Simulation summary

AlCl3 adsorbed on a full inhibitor layer of (dimethylamino)trimethylsilane (bound by SiMe3(NMe2) → SiC5H14N* + ½ H2; 1.9 per nm²), less one molecule per cell, on bare ruthenium(0001) (cell footprint 1.57 nm²) was studied in rev-vdW-DF2//r²SCAN+rVV10 (remark: not checked against measurements), where its molecular adsorption energy (negative if bound) equals -2.60 eV.
Within HSE06-D3(BJ)//r²SCAN+rVV10, (2,4-dimethylpentadienyl)(ethylcyclopentadienyl)ruthenium adsorbed on a full inhibitor layer of butylphosphonic acid (bound by BuPO3H2 + OH* → PC4H10O3* + H2O; 0.7 per nm²) on amorphous SiO2 with a methylated surface, used as a model of SiOCH, having 2.8 Si-CH3 and 1.4 OH per square nanometer (cell footprint 1.45 nm²) (remark: not checked against measurements; one patch of a glass that a learned potential made; the slab may have a lower form) is found to have a molecular adsorption energy (negative if bound) of -0.97 eV.
RuO4 adsorbed on a full inhibitor layer of trichloro(propyl)silane (bound by Si(nPr)Cl3 + H* → SiC3H7Cl2* + HCl; 2.6 per nm²), less one molecule per cell, on amorphous Si3N4 with surface densities of 4.3 NH2 and 4.3 NH per nm² (cell footprint 1.16 nm²) was studied in optB88-vdW//r²SCAN+rVV10 (remark: not checked against measurements; one patch of a glass that a learned potential made; the slab has a lower form), where its molecular adsorption energy (negative if bound) equals -0.62 eV.
Within rev-vdW-DF2//r²SCAN+rVV10, bis(tert-butylimido)bis(dimethylamido)molybdenum adsorbed on a full inhibitor layer of pyridine (bound by pyridine → C5H4N* + ½ H2; 4.7 per nm²) on bare tungsten(110) (cell footprint 1.48 nm²) (remark: not checked against measurements) is found to have a molecular adsorption energy (negative if bound) of -0.62 eV.
Tricarbonyl(2,3-dimethylbutadiene)ruthenium adsorbed on a full inhibitor layer of bis(dimethylamino)dimethylsilane (bound by SiMe2(NMe2)2 → SiC4H12N* + C2H6N*; 1.1 per nm²) on clean TiN(100) surface (cell footprint 1.78 nm²) was studied in optB88-vdW//r²SCAN+rVV10 (remark: not checked against measurements), where its molecular adsorption energy (negative if bound) equals -0.92 eV.
Within rev-vdW-DF2//r²SCAN+rVV10, pyrrole adsorbed on a-Al2O3 with a surface OH coverage of 7.2 per nm² (cell footprint 1.11 nm²) (remark: not checked against measurements; includes a surface proton's move; one patch of a glass that a learned potential made; the slab has a lower form) is found to have a molecular adsorption energy (negative if bound) of -0.90 eV.
Within optB88-vdW//r²SCAN+rVV10, MoCl5 adsorbed on a full inhibitor layer of HCOOH (bound by HCOOH → CHO2* + ½ H2; 7.2 per nm²), less one molecule per cell, on bare molybdenum(110) (cell footprint 1.54 nm²) (remark: not checked against measurements) is found to have a molecular adsorption energy (negative if bound) of -2.27 eV.
Bis(cyclopentadienyl)ruthenium adsorbed on a full inhibitor layer of butanethiol (bound by BuSH → C4H9S* + ½ H2; 6.1 per nm²) on bare copper(111) (cell footprint 1.48 nm²) was studied in rev-vdW-DF2//r²SCAN+rVV10 (remark: not checked against measurements), where its molecular adsorption energy (negative if bound) equals -0.36 eV.
Methylsilane adsorbed on a-HfO2 with a surface OH coverage of 6.7 per nm² (cell footprint 1.19 nm²) was studied in r²SCAN+rVV10 (remark: not checked against measurements; one patch of a glass that a learned potential made), where its molecular adsorption energy (negative if bound) equals -0.59 eV.